compound & method & shortest silver-silver distance [Å] \\
\hline
Σ21 (541)[-111] symmetric tilt grain boundary in fcc Ag & r2SCAN meta-GGA & 2.64 \\